cubic Y2O3 (Ia-3), Ca on Y's site next to N on O's site, charge +1, spin 1/2, on the Y site with 6 O at a mean 2.28 Å, about C1 symmetry by DD-PBE0 on HSE06 geometries -> net spin on all the Ca atoms 0.02 electrons, net spin on all the N atoms 0.72 electrons, net spin on all the O atoms 0.24 electrons, net spin on all the Y atoms 0.02 electrons